β-Si3N4(0001) with 6.0 NH2 and 6.0 NH per nm², reaction N-Zr(NEtMe)3* + NH3 → N-Zr(NH2)(NEtMe)2* + HNEtMe (co-reactant's ligand exchange; following N-H* + Zr(NEtMe)4 → N-Zr(NEtMe)3* + HNEtMe; the grafted Zr is bonded to one NH and one NH2 of the surface), 1.50 nm² cell / transition-state theory on r2SCAN+rVV10 (remark: this method missed its lab check on barriers) / log10(k/s⁻¹) from the adsorbed state at 300 °C: 5.9 / log10(k/s⁻¹) from the adsorbed state at 400 °C: 7.0
clean adatom-covered Ge(111)-(2×2) surface, reaction Ga(CH3)3(g) → Ga(CH3)2* + CH3* (dissociative adsorption; Ga(CH3)2 goes to the Ge rest atom and CH3 to the Ge adatom) at an adatom and the nearest rest atom (bare Ge and bare Ge), in-plane supercell area 1.66 nm² / transition-state theory on rev-vdW-DF2//r2SCAN+rVV10 (remark: r2SCAN+rVV10 missed its lab check on barriers) / log10(k/s⁻¹) from the adsorbed state at 300 °C: 9.3 / log10(k/s⁻¹) from the adsorbed state at 400 °C: 9.8 / log10(k/s⁻¹) from the adsorbed state at 500 °C: 10.2
α-quartz SiO2(0001) with 9.7 geminal silanols per nm², etch step (*O)SiF3 + HF(g) + iPrOH(g) → *OH + CH3(CH(CH3)(OH))(g) + SiF4(g) (HF breaking the last Si-O back bond, with iPrOH as the proton's relay; once the site has reacted with 1 HF), 1.44 nm² cell / transition-state theory on RPBE//r2SCAN+rVV10 (remark: r2SCAN+rVV10 missed its lab check on barriers) / log10(k/s⁻¹) from the adsorbed state at 25 °C: -23.3 / log10(k/s⁻¹) from the adsorbed state at 250 °C: -8.7 / log10(k/s⁻¹) from the adsorbed state at 600 °C: -0.9
Si(111) with hydrogen termination, reaction GeH3SiH3(g) + H* → GeH3* + SiH4(g) (exchange with a surface group; the molecule's Ge atom gives one of its own H atoms to the leaving group, and takes the surface's) at a surface Si atom, A_cell = 1.15 nm² / transition-state theory on HSE06-D3(BJ)//r2SCAN+rVV10 with a ωB97M-V cluster correction (remark: not checked against measurements) / log10(k/s⁻¹) from the adsorbed state at 800 °C: 5.9